formula	space group	system	method	remark	result
L12 InNi3	-	-1% uniaxial strain along [110]	PBEsol+SOC	-	net magnetic moment μ 0.17 μB/atom
AlBi3Se6	R3m	-	PET-OMAD-S+D3(BJ) (machine-learned potential)	without LO-TO splitting	highest-frequency Γ mode without LO–TO splitting 312 cm⁻¹
AlAsGa3P3	R3m	-	PET-OMat-S (machine-learned potential)	-	lowest zone-center optical phonon frequency (negative if imaginary) 61.85 cm⁻¹
Al2S4Sr	I422	-	r2SCAN+D3(BJ)-ATM	without LO-TO splitting	highest-frequency Γ mode without LO–TO splitting 522 cm⁻¹